DFT results

According to r²SCAN, LaRh3B2 [P6/mmm] has a net spin moment of 0.00 μB per atom.